hybrid DFT (HSE06) run on 2H-WSe2 in P6_3/mmc, hexagonal, selenium–tungsten divacancy (VSe–VW) (remark: a lower state of v_Se–v_W(-1) may be missing) finished: E_b for E_F at midgap (energy released on pairing) = 2.24 eV
hybrid DFT (HSE06) run on alpha-quartz SiO2, complex of Ga substituting for Si and Ge substituting for Si (GaSi–GeSi) finished: E_b for neutral defects (energy released on pairing) = 0.05 eV
PBE0 run on monoclinic Ga2O3, complex of Ca substituting for Ga and Zn substituting for Ga (CaGa–ZnGa) finished: E_b for (Ca_{Ga}–Zn_{Ga})^{0} formed from Ca_{Ga}^{0} + Zn_{Ga}^{0} (energy released on pairing) = 0.38 eV, E_b for (Ca_{Ga}–Zn_{Ga})^{-1} formed from Ca_{Ga}^{-1} + Zn_{Ga}^{0} (energy released on pairing) = 0.17 eV, E_b for (Ca_{Ga}–Zn_{Ga})^{-2} formed from Ca_{Ga}^{-1} + Zn_{Ga}^{-1} (energy released on pairing) = -0.40 eV
PBE0 run on monoclinic ZrO2 in P2_1/c, monoclinic, complex of Mg substituting for Zr and Mg substituting for Zr (MgZr–MgZr) (remark: the host may rearrange around Mg_Zr–Mg_Zr(0)) finished: E_b for (Mg_{Zr}–Mg_{Zr})^{0} formed from Mg_{Zr}^{0} + Mg_{Zr}^{0} (energy released on pairing) = 1.15 eV
hybrid DFT (HSE06) run on zinc-blende SiGe in F-43m, cubic, complex of B substituting for Si and a missing Si atom (BSi–VSi), ordered mixed crystal (remark: B_Si–v_Si can rearrange into a lower defect; B_Si(-1) can rearrange into a lower defect) finished: E_b for E_F at midgap (energy released on pairing) = 0.02 eV, E_b for neutral defects (energy released on pairing) = 0.59 eV
hybrid DFT (HSE06) run on monoclinic HfO2, complex of Mg substituting for Hf and interstitial Cu (Mg_{Hf}–Cu_{i}) finished: E_b for (Mg_{Hf}–Cu_{i})^{+2} formed from Mg_{Hf}^{0} + Cu_{i}^{+2} (energy released on pairing) = 0.68 eV, E_b for (Mg_{Hf}–Cu_{i})^{+1} formed from Mg_{Hf}^{-1} + Cu_{i}^{+2} (energy released on pairing) = 2.06 eV, E_b for (Mg_{Hf}–Cu_{i})^{0} formed from Mg_{Hf}^{-2} + Cu_{i}^{+2} (energy released on pairing) = 1.95 eV, E_b for (Mg_{Hf}–Cu_{i})^{-1} formed from Mg_{Hf}^{-2} + Cu_{i}^{+1} (energy released on pairing) = 1.22 eV, E_b for (Mg_{Hf}–Cu_{i})^{-3} formed from Mg_{Hf}^{-2} + Cu_{i}^{-1} (energy released on pairing) = 0.25 eV
DFT (r2SCAN) run on rhombohedral LaAlO3, complex of N substituting for O and a missing O atom (NO–VO) finished: E_b for (N_{O}–v_{O})^{+3} formed from N_{O}^{+1} + v_{O}^{+2} (energy released on pairing) = 0.00 eV, E_b for (N_{O}–v_{O})^{+2} formed from N_{O}^{0} + v_{O}^{+2} (energy released on pairing) = 0.39 eV, E_b for (N_{O}–v_{O})^{+1} formed from N_{O}^{-1} + v_{O}^{+2} (energy released on pairing) = 0.58 eV, E_b for (N_{O}–v_{O})^{0} formed from N_{O}^{-1} + v_{O}^{+1} (energy released on pairing) = 0.36 eV, E_b for (N_{O}–v_{O})^{-1} formed from N_{O}^{-1} + v_{O}^{0} (energy released on pairing) = 0.18 eV
hybrid DFT (HSE06) run on 4H-SiC, complex of O substituting for C and a missing Si atom (OC–VSi) (remark: v_Si(-4) may not be converged; v_Si can rearrange into a lower defect) finished: E_b for E_F at the CBM (energy released on pairing) = 4.58 eV
DFT (r2SCAN) run on CuAu-I ordered InGaAs2 in P-4m2, tetragonal, complex of Te substituting for As and Te substituting for As (TeAs–TeAs), ordered mixed crystal finished: E_b for (Te_{As}–Te_{As})^{+2} formed from Te_{As}^{+1} + Te_{As}^{+1} (energy released on pairing) = -0.25 eV
hybrid DFT (HSE06) run on hexagonal GaN, complex of In substituting for Ga and a missing Ga atom (InGa–VGa) (remark: In_Ga–v_Ga can rearrange into a lower defect) finished: E_b for (In_{Ga}–v_{Ga})^{0} formed from In_{Ga}^{0} + v_{Ga}^{0} (energy released on pairing) = 0.01 eV, E_b for (In_{Ga}–v_{Ga})^{-1} formed from In_{Ga}^{0} + v_{Ga}^{-1} (energy released on pairing) = 0.07 eV, E_b for (In_{Ga}–v_{Ga})^{-2} formed from In_{Ga}^{0} + v_{Ga}^{-2} (energy released on pairing) = 0.05 eV, E_b for (In_{Ga}–v_{Ga})^{-3} formed from In_{Ga}^{0} + v_{Ga}^{-3} (energy released on pairing) = 0.03 eV
hybrid DFT (HSE06) run on hexagonal La2O3 in P-3m1, Ge on La's site next to N on O's site (remark: Ge_La–N_O(+5) may not be converged; N_O(+4) may not be converged) finished: E_b for (Ge_{La}–N_{O})^{+5} formed from Ge_{La}^{+1} + N_{O}^{+4} (energy released on pairing) = 0.60 eV
hybrid DFT (HSE06) run on theta-Al2O3 in C2/m, N on O's site next to a vacancy of O (remark: a lower state of N_O–v_O(+2) may be missing) finished: E_b for (N_{O}–v_{O})^{+2} formed from N_{O}^{0} + v_{O}^{+2} (energy released on pairing) = 0.13 eV
PBE0 run on bixbyite In2O3 in Ia-3, Hf on In's site next to a vacancy of In (remark: the host may rearrange around Hf_In–v_In(+1)) finished: E_b for (Hf_{In}–v_{In})^{+1} formed from Hf_{In}^{+1} + v_{In}^{0} (energy released on pairing) = 0.53 eV
hybrid DFT (HSE06) run on cubic GaAs, complex of Se substituting for As and Te substituting for As (SeAs–TeAs) finished: E_b for E_F at the VBM (energy released on pairing) = -0.28 eV, E_b for E_F at midgap (energy released on pairing) = -0.28 eV, E_b for E_F at the CBM (energy released on pairing) = -0.28 eV, E_b for neutral defects (energy released on pairing) = -0.28 eV
hybrid DFT (HSE06) run on zinc-blende ZnSe in F-43m, cubic, complex of Cl substituting for Se and a missing Se atom (ClSe–VSe) finished: E_b for (Cl_{Se}–v_{Se})^{+3} formed from Cl_{Se}^{+1} + v_{Se}^{+2} (energy released on pairing) = -0.72 eV
hybrid DFT (HSE06) run on MgO in Fm-3m, N on O's site next to interstitial H finished: E_b for E_F at midgap (energy released on pairing) = 2.55 eV, E_b for E_F at the CBM (energy released on pairing) = -0.33 eV, E_b for neutral defects (energy released on pairing) = 5.62 eV
DFT (r2SCAN) run on cubic BN, complex of S substituting for N and a missing N atom (SN–VN) (remark: S_N–v_N(0) can rearrange into a lower defect; S_N–v_N can rearrange into a lower defect; v_N can rearrange into a lower defect) finished: E_b for (S_{N}–v_{N})^{0} formed from S_{N}^{+1} + v_{N}^{-1} (energy released on pairing) = 2.25 eV
hybrid DFT (HSE06) run on ZnTe in F-43m, Cl on Te's site next to Cl on Te's site (remark: the host may rearrange around Cl_Te–Cl_Te(-2); the host may rearrange around Cl_Te(-1)) finished: E_b for (Cl_{Te}–Cl_{Te})^{-2} formed from Cl_{Te}^{-1} + Cl_{Te}^{-1} (energy released on pairing) = 0.14 eV
hybrid DFT (HSE06) run on diamond cubic Si in Fd-3m, Au on Si's site next to interstitial H finished: E_b for (Au_{Si}–H_{i})^{+1} formed from Au_{Si}^{0} + H_{i}^{+1} (energy released on pairing) = 0.79 eV, E_b for (Au_{Si}–H_{i})^{0} formed from Au_{Si}^{-1} + H_{i}^{+1} (energy released on pairing) = 1.27 eV, E_b for (Au_{Si}–H_{i})^{-1} formed from Au_{Si}^{0} + H_{i}^{-1} (energy released on pairing) = 1.55 eV, E_b for (Au_{Si}–H_{i})^{-2} formed from Au_{Si}^{-1} + H_{i}^{-1} (energy released on pairing) = 1.23 eV
DFT (r2SCAN) run on beta-Si3N4 in P6_3/m, hexagonal, complex of P substituting for Si and a Si antisite on the N site (PSi–SiN) (remark: P_Si–Si_N(-2) can rearrange into a lower defect; P_Si–Si_N can rearrange into a lower defect) finished: E_b for (P_{Si}–Si_{N})^{-2} formed from P_{Si}^{-1} + Si_{N}^{-1} (energy released on pairing) = 3.47 eV
DFT (r2SCAN) run on cubic Y2O3 in Ia-3, F on O's site next to interstitial H finished: E_b for (F_{O}–H_{i})^{+2} formed from F_{O}^{+1} + H_{i}^{+1} (energy released on pairing) = -0.26 eV, E_b for (F_{O}–H_{i})^{0} formed from F_{O}^{+1} + H_{i}^{-1} (energy released on pairing) = 0.41 eV, E_b for (F_{O}–H_{i})^{-1} formed from F_{O}^{0} + H_{i}^{-1} (energy released on pairing) = 0.17 eV, E_b for (F_{O}–H_{i})^{-2} formed from F_{O}^{-1} + H_{i}^{-1} (energy released on pairing) = -0.29 eV
hybrid DFT (HSE06) run on InGaZnO4 in P2/m, monoclinic, complex of Si substituting for Ga and interstitial F (Si_{Ga}–F_{i}), ordered mixed crystal (remark: Si_Ga–F_i(+2) can rearrange into a lower defect; Si_Ga–F_i can rearrange into a lower defect; the host may rearrange around Si_Ga–F_i(+2); F_i can rearrange into a lower defect) finished: E_b for E_F at the VBM (energy released on pairing) = -0.31 eV
hybrid DFT (HSE06) run on HfZrO4 in Pc, monoclinic, complex of Si substituting for Hf and a missing O atom (SiHf–VO), ordered mixed crystal (remark: some electrons of Si_Hf(-2) may be the host's own) finished: E_b for (Si_{Hf}–v_{O})^{-2} formed from Si_{Hf}^{-2} + v_{O}^{0} (energy released on pairing) = 1.02 eV
DFT (r2SCAN) run on sinoite (Si2N2O), complex of Al substituting for Si and P substituting for Si (AlSi–PSi) finished: E_b for (Al_{Si}–P_{Si})^{+1} formed from Al_{Si}^{0} + P_{Si}^{+1} (energy released on pairing) = 0.53 eV, E_b for (Al_{Si}–P_{Si})^{0} formed from Al_{Si}^{-1} + P_{Si}^{+1} (energy released on pairing) = 1.03 eV, E_b for (Al_{Si}–P_{Si})^{-2} formed from Al_{Si}^{-1} + P_{Si}^{-1} (energy released on pairing) = -0.38 eV
hybrid DFT (HSE06) run on wurtzite AlN, complex of Y substituting for Al and interstitial H (Y_{Al}–H_{i}) finished: E_b for (Y_{Al}–H_{i})^{+1} formed from Y_{Al}^{0} + H_{i}^{+1} (energy released on pairing) = 0.79 eV, E_b for (Y_{Al}–H_{i})^{-1} formed from Y_{Al}^{0} + H_{i}^{-1} (energy released on pairing) = 0.46 eV
hybrid DFT (HSE06) run on zinc-blende InP in F-43m, C on P's site next to interstitial H finished: E_b for E_F at the VBM (energy released on pairing) = 1.37 eV, E_b for E_F at midgap (energy released on pairing) = 1.37 eV, E_b for E_F at the CBM (energy released on pairing) = 1.32 eV, E_b for neutral defects (energy released on pairing) = 2.72 eV
hybrid DFT (HSE06) run on cubic Sc2O3, complex of Mg substituting for Sc and a missing O atom (MgSc–VO) (remark: the host may rearrange around Mg_Sc(+1)) finished: E_b for Fermi level at the host's own trapped hole's level (energy released on pairing) = 0.14 eV
hybrid DFT (HSE06) run on zircon-type HfSiO4, complex of N substituting for O and interstitial H (N_{O}–H_{i}) finished: E_b for (N_{O}–H_{i})^{+2} formed from N_{O}^{+1} + H_{i}^{+1} (energy released on pairing) = 0.45 eV, E_b for (N_{O}–H_{i})^{0} formed from N_{O}^{-1} + H_{i}^{+1} (energy released on pairing) = 2.10 eV
DFT (r2SCAN) run on zircon (ZrSiO4), complex of F substituting for O and a missing Si atom (FO–VSi) (remark: F_O–v_Si can rearrange into a lower defect; the host may rearrange around v_Si(-1); v_Si can rearrange into a lower defect) finished: E_b for (F_{O}–v_{Si})^{0} formed from F_{O}^{+1} + v_{Si}^{-1} (energy released on pairing) = 2.42 eV
hybrid DFT (HSE06) run on rutile SnO2 in P42/mnm, N on O's site next to Sb on Sn's site (remark: N_O–Sb_Sn(+6) may not be converged; the host may rearrange around N_O–Sb_Sn(+6); N_O(+5) can rearrange into a lower defect; N_O(+5) may not be converged; the host may rearrange around N_O(+5)) finished: E_b for E_F at the VBM (energy released on pairing) = -0.68 eV
hybrid DFT (HSE06) run on anatase TiO2 in I4_1/amd, tetragonal, complex of F substituting for O and Y substituting for Ti (FO–YTi) finished: E_b for (F_{O}–Y_{Ti})^{+1} formed from F_{O}^{+1} + Y_{Ti}^{0} (energy released on pairing) = 0.40 eV, E_b for (F_{O}–Y_{Ti})^{0} formed from F_{O}^{+1} + Y_{Ti}^{-1} (energy released on pairing) = 0.50 eV